Within PBEsol on r2SCAN geometries, the mean line of the regular Zr atoms 3 to 5.5 Å from the metal in the orthorhombic Hf0.5Zr0.5O2 in a stack of orthorhombic Hf0.5Zr0.5O2 between W(001) electrodes (remark: one small model of the interface) is found to have an atom-to-atom standard deviation σ of the Zr 3d chemical shift (initial state) of 0.31 eV.